Computed values

Task: estimate the DFT (r2SCAN) result for LaGaIn2O6 in R-3, #148.
Answer: volume 14.4 Å³/atom